Computed values

According to rev-vdW-DF2, CH3CCH(ads) → CH3CC(ads) + H(ads) on Al-terminated θ-phase CuAl2(001) (remark: this method missed its lab check) has a reaction barrier measured from the adsorbed reactant of 1.56 eV and an apparent activation barrier, referenced to the gas-phase reactant of -0.65 eV.
According to optB88-vdW//rev-vdW-DF2, the reaction CHNH* → HCN* + H* on Ru(10-15) (remark: the same calculation in rev-vdW-DF2 missed its lab check) has a reaction barrier measured from the adsorbed reactant of 1.04 eV.
According to rev-vdW-DF2, the reaction CCN* → CN* + C* on Al-terminated Al3Ti(110) (remark: this method missed its lab check; a much lower path may exist) has a reaction barrier measured from the adsorbed reactant of 1.95 eV.
According to optB88-vdW//rev-vdW-DF2, the reaction CHOH* → CH* + OH* on Ru/Si-terminated CsCl-type RuSi(110) (remark: the same calculation in rev-vdW-DF2 missed its lab check) has a reaction barrier measured from the adsorbed reactant of 0.71 eV.
At the optB88-vdW//rev-vdW-DF2 level, the reaction Mo(N(CH3)2)4* → Mo(CH3NCH2)(N(CH3)2)3* + H* on Mo(110) precovered with 1.7 N(CH3)2 per nm² (1.75 nm² cell) (remark: the same calculation in rev-vdW-DF2 missed its lab check on clean surfaces' barriers) shows a reaction barrier measured from the adsorbed reactant of 0.50 eV, an apparent activation barrier, referenced to the gas-phase reactant of -3.19 eV and a difference in gas-referenced transition-state energy between the covered and clean surfaces (covered − clean) of 0.34 eV.
At the optB88-vdW//rev-vdW-DF2 level, the bond scission of adsorbed CH2NCH2 that gives CH2NCH* and H* on iridium (111) (remark: the same calculation in rev-vdW-DF2 missed its lab check) shows a reaction barrier measured from the adsorbed reactant of 0.52 eV.
At the r²SCAN+rVV10//rev-vdW-DF2 level, the reaction Ir(CH3NC(CH2)NCH3)(CO)2* → Ir(CO)2* + CH3NC(CH2)NCH3* on Si-terminated IrSi(011) (axes b < a < c) (remark: the same calculation in rev-vdW-DF2 missed its lab check) shows a reaction barrier measured from the adsorbed reactant of 0.59 eV.
According to rev-vdW-DF2, the bond scission of adsorbed HCOOH that gives HCOO* and H* on tungsten (110) (remark: this method missed its lab check) has a reaction barrier measured from the adsorbed reactant of 0.69 eV and an apparent activation barrier, referenced to the gas-phase reactant of -1.11 eV.
At the RPBE//rev-vdW-DF2 level, the reaction SiH2Br* → SiHBr* + H* on Si-terminated NbSi2(10-12) (remark: further bonds break past the saddle) shows a reaction barrier measured from the adsorbed reactant of 0.04 eV.
According to rev-vdW-DF2, CF3C(O)2CHC(CF3)O* → CHC(CF3)O* + CF3C(O)O* on Rh(111) (remark: this method missed its lab check) has a reaction barrier measured from the adsorbed reactant of 0.37 eV.
According to r²SCAN+rVV10//rev-vdW-DF2, dissociation of adsorbed CCN into C2* and N* on Si-terminated C54 TiSi2(111) (remark: the same calculation in rev-vdW-DF2 missed its lab check; the surface itself rearranges; a much lower path may exist) has a reaction barrier measured from the adsorbed reactant of 1.38 eV.
At the RPBE//rev-vdW-DF2 level, the bond-breaking step that turns adsorbed CH3CCHC(CH3)O into adsorbed CH3CCHC(CH2)O plus hydrogen adatom on Co/Si-terminated CoSi(100) shows a reaction barrier measured from the adsorbed reactant of 0.60 eV.
At the RPBE//rev-vdW-DF2 level, the reaction cyclo[CH2CH2CHCHCH]* → CpH* + H* on Si-terminated tetragonal MoSi2(112) (remark: the surface itself rearranges) shows a reaction barrier measured from the adsorbed reactant of 0.89 eV.
At the rev-vdW-DF2 level, CH3C(CH2)NC(CH2)N(ads) → CH3CCH2(ads) + CH2C(N)N(ads) on mixed-terminated (Ni/Si) NiSi(111) (remark: this method missed its lab check) shows a reaction barrier measured from the adsorbed reactant of 1.33 eV.
At the RPBE//rev-vdW-DF2 level, the dissociation of adsorbed AlH into adsorbed Al and H on Cu(111) shows a reaction barrier measured from the adsorbed reactant of 0.71 eV.
At the rev-vdW-DF2 level, the reaction Ni(EtCp)2* → Ni(cyclo[C(CHCH3)CHCHCHCH])(EtCp)* + H* on Al/Ni-terminated NiAl(110) precovered with 12.2 Al per nm² (1.64 nm² cell) (remark: this method missed its lab check on clean surfaces' barriers) shows a reaction barrier measured from the adsorbed reactant of 1.12 eV and an apparent activation barrier, referenced to the gas-phase reactant of -0.48 eV.